| Compound | Space group | Case | Theory | Unit cell dimension a [Å] | b lattice parameter [Å] | Lattice constant c [Å] | Mass per unit volume [g/cc] | Average nearest-neighbor distance [Å] | Shortest bond length from Ru to its first coordination sphere [Å] |
|---|---|---|---|---|---|---|---|---|---|
| SrCaRu₂O₆ | Imm2 | under uniaxial strain of -1.5% in the [100] direction | DFT-r2SCAN | 5.414 | 7.753 | 5.613 | 6.002 | 2.063 | 1.977 |